{"formula": "aqueous conversion of [Hg(C3H2O4)(OH)(H2O)]⁻ (T-shaped, singlet, ligand bound by 1 carboxyl O) to [Hg(C3H3O4)(OH)2]⁻ (T-shaped, singlet, ligand bound by 1 carboxyl O, protonated at carboxyl O)", "case": "balanced by liquid water; ligand, in any protonation state: malonate", "xc": "r2SCAN-D4/SMD//B3LYP-D4 with no outer waters", "remark": "not checked against measurements", "standard free energy change ΔG° at 25 °C [kJ/mol]": 6.1}
{"formula": "gaseous GaHFCl", "case": "name: chlorofluorohydridogallium", "xc": "binary-encounter-Bethe (BEB) theory on Hartree-Fock orbitals with an ωB97M-V threshold", "remark": "this method missed its lab check", "σ_max (total electron-impact ionization) [Å²]": 6.83}